Relaxed structures from a DFT study of interstitial O near the interface of nitrided SiO2 on Si(110)

They can include metastable forms and reference structures, such as a clean host or a free molecule. Learned potentials proposed many of the starting structures, and made any amorphous part.

A periodic cell (H4N8O69Si155), relaxed in r2SCAN:
236
Lattice="10.8886 0 0 0 11.5491 0 -0.726 -0.4287 31.4864" pbc="T T T"
Si 1.33 7.777 0.531
Si 2.546 5.652 0.681
Si 7.757 1.776 0.861
Si 7.969 5.519 0.938
Si 6.677 7.495 0.912
Si 2.815 9.537 0.875
Si 6.547 11.343 0.918
Si 7.964 9.455 1.017
Si 1.255 11.353 0.965
Si 2.361 1.893 1.063
Si 1.091 3.864 1.074
Si 6.512 3.704 1.156
Si 10.789 7.616 2.593
Si 9.33 1.777 2.688
Si 3.84 5.713 2.726
Si 9.359 5.717 2.812
Si 5.309 7.54 2.837
Si 3.801 1.77 2.933
Si 10.611 3.752 2.909
Si 3.968 9.475 2.886
Si 9.366 9.495 2.886
Si 5.229 11.426 2.862
Si 10.739 11.414 2.864
Si 5.11 3.737 2.97
Si 1.146 7.586 4.639
Si 7.986 1.802 4.664
Si 2.498 5.669 4.672
Si 7.985 5.68 4.743
Si 2.522 9.487 4.742
Si 6.636 11.432 4.744
Si 1.159 3.723 4.759
Si 6.622 3.74 4.765
Si 6.622 7.576 4.774
Si 7.987 9.494 4.789
Si 1.162 11.416 4.806
Si 2.499 1.789 4.852
Si 9.329 1.803 6.626
Si 3.884 5.651 6.607
Si 10.693 7.579 6.611
Si 3.911 1.8 6.72
Si 5.266 3.733 6.685
Si 10.691 3.728 6.66
Si 9.337 5.653 6.671
Si 5.243 7.575 6.671
Si 3.887 9.499 6.666
Si 9.33 9.495 6.712
Si 5.264 11.418 6.672
Si 10.681 11.419 6.705
Si 1.179 3.719 8.55
Si 2.534 5.648 8.543
Si 1.171 7.571 8.549
Si 2.54 1.794 8.627
Si 7.97 1.794 8.57
Si 6.619 3.728 8.602
Si 7.978 5.654 8.603
Si 6.608 7.571 8.594
Si 2.527 9.5 8.588
Si 7.973 9.49 8.629
Si 1.169 11.424 8.614
Si 6.614 11.414 8.608
Si -0.192 3.715 10.439
Si -0.19 -0.131 10.533
Si 5.258 -0.14 10.543
Si 3.905 1.788 10.545
Si 9.335 1.789 10.502
Si 5.254 3.724 10.513
Si 9.342 5.648 10.53
Si 3.894 5.652 10.474
Si -0.18 7.57 10.499
Si 5.25 7.576 10.508
Si 3.884 9.495 10.517
Si 9.344 9.489 10.548
Si 1.197 3.711 12.308
Si 7.975 1.78 12.441
Si 6.629 3.713 12.418
Si 2.535 5.653 12.391
Si 1.162 7.572 12.444
Si 6.61 7.577 12.431
Si 2.529 9.497 12.446
Si 1.166 -0.131 12.46
Si 6.629 -0.149 12.473
Si 2.548 1.773 12.465
Si 7.973 5.654 12.465
Si 7.992 9.485 12.483
Si -0.226 3.718 14.133
Si 5.248 3.693 14.308
Si 3.922 5.633 14.297
Si 5.32 -0.175 14.442
Si -0.203 -0.124 14.379
Si 3.948 1.732 14.381
Si 9.316 1.785 14.381
Si 9.333 5.646 14.404
Si -0.202 7.579 14.387
Si 5.256 7.587 14.351
Si 3.897 9.512 14.366
Si 9.336 9.508 14.432
Si 1.231 3.651 15.907
Si 2.518 1.759 16.243
Si 6.587 3.68 16.212
Si 2.5 5.609 16.155
Si 1.255 7.581 16.24
Si 6.678 7.617 16.235
Si 1.078 -0.119 16.35
Si 7.948 1.776 16.34
Si 7.912 5.629 16.324
Si 2.52 9.553 16.274
Si 8.073 9.504 16.44
Si 6.605 -0.18 16.47
O 0.06 3.323 16.998
Si 3.92 5.635 17.981
Si 5.217 7.562 18.027
Si 5.233 3.722 18.1
Si 3.745 1.799 18.243
Si 9.311 5.706 18.213
Si -0.024 7.438 18.176
Si -0.28 -0.07 18.346
Si 3.778 9.375 18.252
Si 5.064 -0.101 18.357
Si 9.057 1.696 18.422
Si 9.489 9.351 18.405
Si 10.351 3.663 18.453
O 6.34 4.036 19.325
O 0.8 3.918 19.388
O 3.167 5.804 19.441
O 2.728 8.888 19.448
H 8.049 1.43 19.48
O 5.951 7.477 19.498
O 0.691 0.284 19.63
O 8.959 6.069 19.813
N 0.619 7.081 19.808
O 8.633 9.052 19.792
O 5.59 0.391 19.899
N 3.134 1.458 19.904
Si 1.825 8.073 20.547
Si 1.645 1.077 20.658
Si 4.59 1.309 20.845
Si 10.239 6.383 20.807
Si 5.99 4.067 20.919
Si 1.004 3.919 21.007
Si 3.42 5.691 21.042
O 4.952 2.863 21.118
Si 5.897 7.168 21.081
N 5.168 5.571 21.338
Si 8.528 8.499 21.322
O 0.892 2.344 21.379
O 1.084 9.254 21.384
O 2.477 4.44 21.475
N -0.28 4.902 21.642
O 7.391 7.381 21.587
O 7.323 3.602 21.734
N 2.794 7.169 21.705
O 9.821 7.62 21.78
O 2.021 0.109 21.883
O 5.096 8.328 21.892
O 8.277 9.818 22.197
O 4.637 0.688 22.329
O 8.218 0.947 22.368
Si 1.68 10.234 22.517
Si 7.773 2.463 22.829
Si 3.768 8.136 22.796
O 3.029 9.541 23.088
Si 9.972 4.527 23.211
Si 8.017 11.065 23.165
O 9.138 3.128 23.421
Si 5.476 0.791 23.709
O 8.961 5.687 23.693
O 0.608 10.464 23.669
O 6.436 2.146 23.754
O 6.505 11.082 23.759
O 0.462 4.481 24.076
O 4.199 7.565 24.254
O 9.02 10.883 24.412
O 6.731 6.886 24.526
O 4.378 0.701 24.904
Si -0.358 10.65 24.92
Si 8.138 6.214 24.988
Si 5.309 6.992 25.29
Si 0.917 5.208 25.439
O 0.78 6.843 25.387
O 4.822 5.523 25.7
O 9.034 7.365 25.68
O 0.043 0.431 25.757
O 2.384 4.656 25.846
H 7.854 5.11 25.912
O -0.188 9.336 25.86
Si -0.367 7.752 26.151
Si 4.117 -0.062 26.309
O 4.941 10.119 26.287
O -0.249 4.788 26.485
Si 3.825 4.689 26.624
O 5.523 7.744 26.721
O 2.59 11.081 26.722
O 4.633 3.291 26.829
Si -0.447 0.821 27.248
O 8.957 0.172 27.392
Si 5.601 9.194 27.425
O 4.726 0.812 27.517
O -0.459 2.402 27.491
O 7.124 9.697 27.638
O -0.264 7.46 27.74
Si -0.198 3.95 27.848
Si 4.844 2.301 28.098
O 3.576 5.327 28.098
Si 1.878 10.751 28.156
O 0.596 0.164 28.309
O 1.479 9.206 28.412
Si 8.193 10.668 28.352
O 1.258 4.177 28.49
O 9.587 4.554 28.863
O 4.788 9.234 28.854
O 6.207 2.295 28.972
Si 0.696 7.885 28.964
O 9.332 9.726 29.005
O 3.638 2.709 29.075
Si 2.319 5.225 29.126
O 1.772 6.727 29.249
O 2.946 11.067 29.35
O 7.436 -0.007 29.481
O 8.608 2.386 29.789
Si 7.257 1.53 29.975
Si 3.986 10.014 30.044
Si 9.129 3.845 30.24
H 2.733 0.985 30.52
N -0.115 8.024 30.491
Si 9.665 9.343 30.536
Si 3.443 3.112 30.628
N 2.651 4.655 30.709
O 8.069 4.793 31.008
O 3.116 9.059 31.035
O 4.971 10.888 30.976
N 2.647 1.737 31.197
O -0.485 3.538 31.159
H 5.077 7.1 31.191
O 8.273 8.941 31.226
O -0.566 10.663 31.227
O 4.895 3.367 31.27

A periodic cell (H4N8O69Si155), relaxed in r2SCAN:
236
Lattice="10.8886 0 0 0 11.5491 0 -0.726 -0.4287 31.4864" pbc="T T T"
Si 1.319 7.761 0.524
Si 2.537 5.636 0.675
Si 7.744 1.773 0.862
Si 7.954 5.519 0.939
Si 6.665 7.497 0.918
Si 2.8 9.525 0.878
Si 6.533 11.34 0.914
Si 7.954 9.454 1.019
Si 1.242 11.341 0.965
Si 2.348 1.881 1.067
Si 6.5 3.7 1.149
Si 1.079 3.853 1.083
Si 10.779 7.619 2.587
Si 9.322 1.784 2.687
Si 3.827 5.717 2.724
Si 9.348 5.721 2.811
Si 5.297 7.546 2.841
Si 3.789 1.777 2.938
Si 10.605 3.758 2.925
Si 3.956 9.481 2.888
Si 9.357 9.501 2.886
Si 5.217 11.432 2.86
Si 10.729 11.42 2.864
Si 5.1 3.743 2.966
Si 1.138 7.602 4.631
Si 7.979 1.82 4.66
Si 2.49 5.685 4.675
Si 7.977 5.695 4.741
Si 2.514 9.503 4.744
Si 6.627 11.45 4.741
Si 1.151 3.741 4.782
Si 6.613 3.756 4.761
Si 6.614 7.591 4.778
Si 7.976 9.511 4.788
Si 1.155 11.432 4.807
Si 2.491 1.807 4.86
Si 9.325 1.832 6.621
Si 3.877 5.677 6.61
Si 10.684 7.606 6.597
Si 3.902 1.829 6.728
Si 5.26 3.76 6.685
Si 10.687 3.756 6.691
Si 9.33 5.679 6.669
Si 5.238 7.601 6.679
Si 3.884 9.527 6.666
Si 9.321 9.523 6.709
Si 5.257 11.448 6.672
Si 10.674 11.446 6.705
Si 2.528 5.687 8.548
Si 1.166 7.612 8.527
Si 1.166 -0.086 8.614
Si 6.611 -0.091 8.605
Si 2.533 1.836 8.64
Si 7.972 1.835 8.561
Si 1.172 3.76 8.596
Si 6.616 3.765 8.601
Si 7.975 5.69 8.6
Si 6.604 7.607 8.603
Si 2.524 9.539 8.586
Si 7.965 9.531 8.627
Si -0.186 -0.082 10.537
Si 5.251 -0.082 10.538
Si 9.343 1.842 10.488
Si -0.185 3.769 10.511
Si 5.25 3.771 10.512
Si 3.888 5.695 10.478
Si 9.342 5.697 10.523
Si -0.185 7.623 10.467
Si 5.244 7.621 10.519
Si 3.888 9.545 10.511
Si 9.338 9.544 10.543
Si 3.894 1.843 10.559
Si 7.973 1.845 12.403
Si 1.182 3.772 12.426
Si 6.619 3.772 12.42
Si 2.539 5.706 12.404
Si 7.967 5.711 12.446
Si 1.179 7.633 12.384
Si 6.609 7.636 12.441
Si 2.55 9.555 12.447
Si 1.182 -0.076 12.461
Si 6.615 -0.07 12.467
Si 2.547 1.843 12.493
Si 7.974 9.555 12.472
Si 9.326 1.837 14.323
Si -0.239 3.778 14.292
Si 5.255 3.77 14.332
Si 3.932 5.711 14.307
Si -0.198 7.651 14.287
Si -0.193 -0.07 14.37
Si 5.308 -0.064 14.441
Si 3.904 1.837 14.437
Si 9.333 5.72 14.368
Si 5.281 7.65 14.383
Si 3.934 9.589 14.367
Si 9.338 9.569 14.398
Si 1.282 7.686 16.091
Si 1.133 3.79 16.161
Si 6.637 3.758 16.219
Si 2.503 5.691 16.153
Si 1.087 -0.073 16.346
Si 2.436 1.866 16.305
Si 7.989 1.853 16.253
Si 7.989 5.701 16.32
Si 6.698 7.665 16.284
Si 2.566 9.636 16.27
Si 6.658 -0.086 16.416
Si 8.075 9.571 16.403
Si 3.938 5.685 17.971
Si 0.015 7.656 18.001
Si -0.119 3.782 18.113
Si 5.261 3.776 18.097
Si 9.518 5.753 18.118
Si 5.205 7.632 18.063
Si 3.757 1.855 18.231
Si 9.313 1.931 18.177
Si 3.89 9.545 18.231
Si -0.255 0.006 18.343
Si 5.165 0.026 18.278
Si 9.463 9.462 18.364
H 8.426 2.014 19.372
O 0.948 3.753 19.374
O 6.305 4.041 19.378
O 3.224 5.698 19.448
N 1.024 7.444 19.431
O 5.847 7.532 19.571
O 2.978 9.303 19.599
O 0.701 0.293 19.651
O 8.973 5.906 19.695
O 8.62 9.033 19.727
O 5.692 0.497 19.824
N 3.183 1.422 19.878
O 0.697 6.233 20.148
Si 2.043 8.313 20.503
Si 1.701 1.064 20.66
Si 4.638 1.294 20.82
Si 10.104 6.104 20.864
Si 1.013 3.874 21.007
Si 5.967 4.045 20.974
Si 3.413 5.704 21.052
Si 5.908 7.14 21.133
O 4.916 2.85 21.181
Si 8.56 8.432 21.238
O 0.984 2.31 21.428
N 5.165 5.557 21.396
O 1.141 9.289 21.433
O 7.459 7.273 21.501
O 2.422 4.513 21.558
N 2.921 7.274 21.617
O 9.873 7.529 21.603
N -0.426 4.638 21.663
O 7.296 3.538 21.786
O 2.103 0.112 21.89
O 5.253 8.312 22.053
O 8.324 9.715 22.172
O 4.711 0.574 22.258
O 8.177 0.862 22.332
Si 1.757 10.263 22.562
Si 3.845 8.153 22.83
Si 7.729 2.361 22.851
O 3.111 9.562 23.117
Si 8.026 10.971 23.128
Si 9.916 4.356 23.267
O 9.066 2.986 23.54
Si 5.476 0.659 23.68
O 8.932 5.575 23.692
O 0.694 10.496 23.716
O 6.519 10.958 23.742
O 6.406 2.024 23.775
O 0.423 4.386 24.102
O 4.172 7.529 24.294
O 9.053 10.83 24.361
O 6.718 6.827 24.52
O 4.349 0.572 24.849
Si -0.34 10.628 24.918
Si 8.127 6.154 24.981
Si 5.305 6.945 25.303
Si 0.895 5.154 25.437
O 0.766 6.789 25.364
O 9.034 7.323 25.631
O 4.812 5.478 25.706
O 0.014 0.408 25.772
O 2.366 4.613 25.842
O -0.184 9.294 25.834
H 7.848 5.08 25.94
Si -0.374 7.711 26.124
Si 4.088 -0.131 26.285
O 4.904 10.045 26.298
O -0.265 4.761 26.5
Si 3.806 4.646 26.62
O 5.543 7.69 26.738
O 2.559 11.036 26.709
O 4.605 3.245 26.819
Si -0.471 0.794 27.262
O 8.932 0.148 27.4
Si 5.589 9.143 27.438
O 4.7 0.769 27.472
O -0.487 2.375 27.509
O 7.102 9.677 27.647
O -0.281 7.433 27.718
Si -0.214 3.922 27.861
Si 4.818 2.249 28.08
O 3.56 5.288 28.093
Si 1.859 10.719 28.152
O 0.579 0.135 28.315
O 1.459 9.175 28.411
Si 8.175 10.641 28.362
O 1.248 4.133 28.495
O 9.585 4.543 28.88
O 4.78 9.189 28.869
O 6.182 2.237 28.952
Si 0.672 7.853 28.951
O 9.319 9.697 29.002
O 3.623 2.662 29.07
Si 2.303 5.193 29.121
O 1.746 6.692 29.234
O 2.939 11.036 29.336
O 7.435 -0.035 29.503
O 8.573 2.385 29.782
Si 7.237 1.508 29.973
Si 3.975 9.989 30.045
Si 9.106 3.834 30.249
H 2.718 0.961 30.526
N -0.13 7.998 30.484
Si 9.656 9.322 30.535
Si 3.435 3.085 30.62
N 2.643 4.629 30.705
O 8.052 4.795 31.008
O 3.102 9.043 31.04
O 4.958 10.873 30.971
N 2.641 1.715 31.203
O -0.521 3.509 31.181
H 5.065 7.103 31.197
O 8.264 8.927 31.23
O -0.573 10.642 31.223
O 4.891 3.348 31.255

A periodic cell (H4N8O69Si155, charge +1, net moment 1 μB), relaxed in r2SCAN:
236
Lattice="10.8886 0 0 0 11.5491 0 -0.726 -0.4287 31.4864" pbc="T T T"
Si 1.331 7.777 0.52
Si 2.548 5.651 0.672
Si 7.76 1.775 0.856
Si 7.966 5.519 0.93
Si 6.674 7.495 0.906
Si 2.816 9.537 0.869
Si 6.547 11.346 0.912
Si 7.962 9.453 1.01
Si 1.252 11.351 0.96
Si 2.357 1.892 1.056
Si 1.089 3.867 1.068
Si 6.513 3.702 1.152
Si 10.79 7.614 2.584
Si 9.328 1.777 2.683
Si 3.84 5.713 2.72
Si 9.358 5.718 2.804
Si 5.309 7.538 2.831
Si 3.799 1.771 2.926
Si 10.61 3.75 2.904
Si 3.967 9.476 2.883
Si 9.364 9.494 2.881
Si 5.229 11.424 2.858
Si 10.738 11.412 2.86
Si 5.111 3.734 2.968
Si 1.145 7.586 4.631
Si 7.988 1.798 4.661
Si 2.5 5.666 4.665
Si 7.987 5.676 4.734
Si 2.523 9.483 4.737
Si 6.634 11.432 4.74
Si 2.5 1.786 4.847
Si 1.158 3.724 4.752
Si 6.622 3.74 4.761
Si 6.622 7.577 4.769
Si 7.988 9.491 4.784
Si 1.161 11.416 4.802
Si 9.329 1.803 6.623
Si 3.882 5.652 6.602
Si 10.696 7.574 6.604
Si 3.91 1.801 6.715
Si 5.267 3.73 6.682
Si 10.693 3.723 6.655
Si 9.335 5.654 6.665
Si 5.246 7.571 6.667
Si 3.886 9.5 6.662
Si 9.33 9.496 6.707
Si 5.265 11.414 6.669
Si 10.684 11.414 6.702
Si 1.177 3.72 8.546
Si 2.536 5.643 8.54
Si 1.169 7.572 8.546
Si 2.544 1.79 8.625
Si 7.973 1.789 8.568
Si 6.618 3.728 8.598
Si 7.98 5.649 8.599
Si 6.607 7.572 8.591
Si 2.531 9.494 8.586
Si 7.976 9.485 8.626
Si 1.169 11.425 8.612
Si 6.613 11.415 8.605
Si -0.19 3.71 10.436
Si -0.187 -0.136 10.534
Si 3.905 1.788 10.544
Si 9.334 1.79 10.502
Si 5.258 3.718 10.512
Si 9.341 5.649 10.528
Si 3.893 5.653 10.473
Si -0.178 7.565 10.498
Si 5.255 7.57 10.509
Si 3.883 9.495 10.518
Si 9.342 9.491 10.549
Si 5.262 11.404 10.544
Si 1.194 3.713 12.308
Si 7.978 1.774 12.444
Si 6.628 3.714 12.419
Si 2.537 5.649 12.393
Si 1.161 7.573 12.445
Si 6.611 7.577 12.434
Si 2.531 9.493 12.448
Si 1.164 -0.129 12.462
Si 6.628 -0.148 12.476
Si 2.55 1.77 12.466
Si 7.979 5.647 12.467
Si 7.995 9.479 12.486
Si -0.225 3.712 14.135
Si 5.25 3.689 14.311
Si 3.92 5.635 14.302
Si 5.321 -0.178 14.446
Si -0.201 -0.128 14.383
Si 3.946 1.734 14.383
Si 9.313 1.788 14.387
Si 9.332 5.648 14.412
Si -0.198 7.574 14.392
Si 5.26 7.582 14.356
Si 3.896 9.514 14.368
Si 9.335 9.51 14.438
Si 1.228 3.649 15.914
Si 2.522 1.752 16.249
Si 6.587 3.683 16.215
Si 2.5 5.604 16.16
Si 1.254 7.583 16.247
Si 6.677 7.62 16.241
Si 7.952 1.773 16.35
Si 7.916 5.627 16.332
Si 2.522 9.551 16.276
Si 1.074 -0.117 16.355
Si 8.077 9.501 16.447
Si 6.602 -0.176 16.473
O 0.061 3.313 17.004
Si 3.915 5.638 17.989
Si 5.221 7.563 18.035
Si 5.242 3.723 18.107
Si 9.312 5.704 18.222
Si -0.021 7.435 18.186
Si 3.739 1.808 18.253
Si 3.771 9.378 18.259
Si -0.28 -0.07 18.354
Si 5.068 -0.101 18.365
Si 9.055 1.699 18.433
Si 9.488 9.352 18.415
Si 10.355 3.661 18.462
O 6.344 4.047 19.327
O 0.804 3.918 19.391
O 3.167 5.798 19.445
O 2.725 8.881 19.446
H 8.046 1.424 19.488
O 5.948 7.485 19.504
O 0.695 0.288 19.628
O 8.957 6.069 19.816
N 0.617 7.081 19.814
O 8.633 9.048 19.795
O 5.593 0.4 19.896
N 3.136 1.456 19.904
Si 1.824 8.073 20.557
Si 1.646 1.078 20.664
Si 10.237 6.381 20.817
Si 4.593 1.314 20.851
Si 5.993 4.073 20.926
Si 1.004 3.921 21.014
O 4.949 2.87 21.107
Si 3.42 5.691 21.051
Si 5.895 7.173 21.09
N 5.169 5.575 21.34
Si 8.527 8.502 21.332
O 0.894 2.344 21.38
O 1.085 9.259 21.384
O 2.478 4.44 21.479
N -0.283 4.9 21.643
O 7.392 7.382 21.589
O 7.323 3.6 21.735
N 2.795 7.17 21.708
O 9.822 7.623 21.784
O 2.028 0.107 21.881
O 5.093 8.334 21.893
O 8.276 9.824 22.197
O 4.641 0.692 22.33
O 8.217 0.949 22.371
Si 1.679 10.236 22.523
Si 7.774 2.463 22.835
Si 3.768 8.138 22.805
O 3.025 9.541 23.094
Si 9.972 4.527 23.218
Si 8.016 11.067 23.172
O 9.139 3.128 23.424
Si 5.477 0.794 23.715
O 8.96 5.688 23.692
O 0.602 10.474 23.665
O 6.435 2.149 23.757
O 6.503 11.083 23.761
O 0.466 4.483 24.073
O 4.201 7.563 24.256
O 9.017 10.883 24.418
O 6.734 6.889 24.527
O 4.375 0.703 24.905
Si -0.358 10.654 24.924
Si 8.141 6.218 24.99
Si 5.313 6.991 25.293
Si 0.922 5.211 25.437
O 0.785 6.845 25.381
O 4.827 5.521 25.698
O 9.04 7.37 25.675
O 0.042 0.435 25.758
O 2.387 4.657 25.844
H 7.86 5.115 25.917
O -0.18 9.339 25.859
Si -0.361 7.754 26.146
Si 4.114 -0.062 26.31
O 4.934 10.117 26.284
O -0.247 4.791 26.479
Si 3.828 4.688 26.621
O 5.524 7.743 26.724
O 2.587 11.086 26.723
O 4.634 3.289 26.827
Si -0.448 0.826 27.249
O 8.955 0.178 27.393
Si 5.599 9.195 27.422
O 4.729 0.809 27.517
O -0.461 2.407 27.493
O 7.121 9.702 27.634
O -0.256 7.458 27.735
Si -0.199 3.956 27.844
Si 4.845 2.3 28.094
O 3.579 5.327 28.095
Si 1.875 10.757 28.157
O 0.592 0.168 28.312
Si 8.191 10.67 28.348
O 1.479 9.211 28.416
O 1.256 4.184 28.491
O 9.585 4.56 28.859
O 4.788 9.238 28.854
O 6.206 2.297 28.973
Si 0.7 7.886 28.959
O 9.329 9.724 29.001
O 3.637 2.708 29.071
Si 2.321 5.229 29.121
O 1.778 6.733 29.256
O 2.943 11.071 29.352
O 7.438 -0.008 29.485
O 8.608 2.388 29.789
Si 7.259 1.531 29.967
Si 3.986 10.02 30.04
Si 9.126 3.85 30.233
H 2.722 0.986 30.51
N -0.116 8.023 30.488
Si 9.663 9.34 30.529
Si 3.44 3.111 30.622
N 2.653 4.655 30.706
O 8.065 4.796 31.004
O 3.121 9.063 31.037
O 4.971 10.893 30.975
N 2.642 1.737 31.192
O -0.491 3.546 31.159
H 5.068 7.097 31.189
O 8.273 8.936 31.225
O -0.571 10.659 31.228
O 4.89 3.361 31.272

A periodic cell (H4N8O69Si155, charge -2), relaxed in r2SCAN:
236
Lattice="10.8886 0 0 0 11.5491 0 -0.726 -0.4287 31.4864" pbc="T T T"
Si 1.333 7.789 0.55
Si 2.548 5.66 0.694
Si 7.758 1.785 0.864
Si 7.977 5.526 0.944
Si 6.687 7.506 0.919
Si 2.822 9.548 0.883
Si 6.545 11.353 0.924
Si 7.97 9.469 1.026
Si 1.262 11.365 0.977
Si 2.371 1.902 1.074
Si 1.095 3.87 1.091
Si 6.516 3.714 1.161
Si 10.792 7.627 2.602
Si 9.335 1.79 2.691
Si 3.841 5.724 2.735
Si 9.364 5.726 2.818
Si 5.314 7.55 2.839
Si 3.806 1.783 2.942
Si 10.617 3.762 2.928
Si 3.975 9.488 2.89
Si 9.37 9.508 2.894
Si 5.234 11.438 2.869
Si 10.745 11.427 2.871
Si 5.116 3.748 2.974
Si 1.148 7.597 4.648
Si 7.99 1.814 4.664
Si 2.501 5.679 4.682
Si 7.987 5.687 4.745
Si 2.526 9.496 4.743
Si 1.161 3.734 4.785
Si 6.622 3.75 4.773
Si 6.623 7.584 4.779
Si 7.987 9.502 4.795
Si 1.165 11.426 4.813
Si 6.638 11.443 4.752
Si 2.503 1.8 4.86
Si 9.331 1.812 6.624
Si 3.881 5.656 6.619
Si 10.691 7.584 6.614
Si 3.906 1.807 6.731
Si 5.263 3.737 6.692
Si 10.692 3.734 6.692
Si 9.336 5.659 6.672
Si 5.242 7.579 6.674
Si 3.887 9.505 6.668
Si 9.326 9.5 6.719
Si 5.261 11.424 6.678
Si 10.679 11.423 6.707
Si 2.533 1.797 8.636
Si 7.97 1.8 8.559
Si 1.169 3.722 8.599
Si 6.615 3.731 8.607
Si 2.528 5.647 8.556
Si 7.977 5.655 8.598
Si 1.164 7.573 8.554
Si 6.602 7.571 8.598
Si 2.522 9.501 8.584
Si 7.966 9.493 8.635
Si 1.163 11.426 8.616
Si 6.61 11.422 8.613
Si -0.197 -0.13 10.531
Si 5.245 -0.134 10.54
Si 9.332 1.792 10.488
Si -0.194 3.717 10.51
Si 5.246 3.722 10.515
Si 3.878 5.643 10.491
Si 9.335 5.649 10.525
Si -0.187 7.571 10.503
Si 5.236 7.569 10.507
Si 3.886 9.497 10.501
Si 3.89 1.796 10.554
Si 9.335 9.493 10.554
Si 1.173 -0.129 12.446
Si 7.951 1.77 12.397
Si 1.159 3.712 12.43
Si 6.609 3.708 12.429
Si 2.529 5.642 12.419
Si 7.955 5.654 12.44
Si 1.18 7.581 12.432
Si 6.596 7.577 12.423
Si 2.538 9.506 12.425
Si 6.599 -0.148 12.476
Si 2.54 1.789 12.48
Si 7.973 9.483 12.481
Si 9.31 1.738 14.304
Si -0.287 3.698 14.279
Si 5.238 3.693 14.337
Si 3.929 5.641 14.314
Si 9.338 5.676 14.348
Si 5.245 7.598 14.338
Si 3.899 9.522 14.346
Si -0.201 -0.157 14.351
Si 3.888 1.754 14.421
Si -0.178 7.581 14.367
Si 9.326 9.488 14.421
Si 5.291 -0.143 14.451
Si 1.107 3.675 16.117
Si 6.727 3.725 16.137
Si 7.964 1.748 16.23
Si 2.506 5.561 16.151
Si 7.916 5.732 16.222
Si 1.298 7.561 16.215
Si 1.099 -0.169 16.307
Si 2.448 1.752 16.284
Si 6.593 7.653 16.256
Si 2.55 9.527 16.258
Si 8.034 9.52 16.405
Si 6.56 -0.155 16.481
Si -0.255 3.795 18.005
Si 9.383 5.743 18.028
Si 5.033 7.354 17.958
Si 9.31 1.849 18.143
Si 5.538 3.696 18.096
Si 3.659 5.066 18.102
Si -0.005 7.505 18.134
Si 3.813 9.341 18.237
Si -0.247 -0.071 18.293
Si 4.934 -0.02 18.312
Si 3.626 2.095 18.313
Si 9.47 9.388 18.344
O 2.884 3.603 18.54
H 8.416 1.9 19.337
O 6.542 4.095 19.382
O 0.591 4.167 19.365
O 5.852 7.35 19.414
O 3.225 5.947 19.451
O 2.733 8.934 19.463
O 0.701 0.224 19.61
O 9.047 5.933 19.668
O 8.607 9.05 19.726
O 5.606 0.382 19.838
N 0.62 7.115 19.769
N 3.149 1.372 19.942
Si 1.83 8.085 20.523
Si 1.638 1.056 20.632
Si 10.244 6.345 20.719
Si 4.622 1.279 20.801
Si 0.952 3.951 20.912
Si 6.026 4.065 20.925
Si 3.403 5.69 21.039
Si 5.865 7.117 20.995
O 5.01 2.835 21.06
O 0.84 2.366 21.211
Si 8.501 8.47 21.237
O 2.433 4.443 21.417
N 5.15 5.535 21.355
O 1.079 9.247 21.398
O 7.377 7.332 21.462
N -0.279 4.927 21.661
N 2.782 7.173 21.715
O 9.782 7.579 21.689
O 7.321 3.62 21.819
O 5.12 8.297 21.845
O 1.897 0.158 21.951
O 8.253 9.774 22.154
O 4.677 0.679 22.307
O 8.227 0.932 22.362
Si 1.689 10.231 22.512
Si 3.788 8.151 22.745
Si 7.796 2.449 22.849
O 3.091 9.585 23.015
Si 8.023 11.028 23.118
Si 9.982 4.53 23.201
O 9.169 3.114 23.437
Si 5.501 0.764 23.686
O 8.967 5.678 23.719
O 6.523 11.047 23.75
O 6.471 2.106 23.792
O 0.685 10.346 23.752
O 0.461 4.481 24.096
O 4.213 7.618 24.234
O 9.049 10.842 24.353
O 6.732 6.886 24.523
O 4.391 0.681 24.884
Si -0.352 10.613 24.918
Si 8.125 6.193 24.993
Si 5.303 7.018 25.265
Si 0.903 5.217 25.446
O 0.759 6.853 25.418
O 0.03 0.413 25.744
O 4.794 5.557 25.689
O 9.007 7.332 25.728
O 2.371 4.67 25.869
H 7.815 5.088 25.91
O -0.249 9.333 25.921
Si -0.399 7.743 26.183
Si 4.122 -0.059 26.291
O 4.966 10.136 26.304
O -0.254 4.791 26.503
Si 3.818 4.716 26.625
O 5.526 7.753 26.712
O 2.598 11.063 26.709
O 4.639 3.325 26.833
Si -0.443 0.812 27.234
O 8.955 0.178 27.395
Si 5.612 9.192 27.429
O 4.7 0.838 27.498
O -0.444 2.394 27.49
O 7.138 9.683 27.653
O -0.283 7.452 27.774
Si -0.191 3.943 27.855
Si 4.84 2.319 28.09
O 3.575 5.344 28.106
Si 1.886 10.741 28.143
O 0.603 0.154 28.293
O 1.484 9.197 28.411
Si 8.199 10.671 28.357
O 1.264 4.172 28.502
O 9.597 4.543 28.876
O 4.799 9.229 28.86
O 6.205 2.295 28.962
Si 0.692 7.886 28.98
O 9.345 9.742 29.015
O 3.641 2.726 29.076
Si 2.32 5.228 29.136
O 1.763 6.726 29.263
O 2.953 11.063 29.337
O 7.43 -0.003 29.478
O 8.603 2.385 29.788
Si 7.249 1.533 29.977
Si 3.99 10.015 30.045
Si 9.131 3.838 30.252
H 2.732 0.995 30.519
N -0.112 8.038 30.507
Si 9.673 9.359 30.548
Si 3.448 3.122 30.633
N 2.656 4.662 30.718
O 8.071 4.795 31.008
O 3.114 9.064 31.032
O 4.972 10.892 30.976
N 2.647 1.747 31.195
O -0.49 3.523 31.176
H 5.095 7.113 31.19
O 8.274 8.963 31.228
O -0.556 10.681 31.232
O 4.903 3.374 31.268
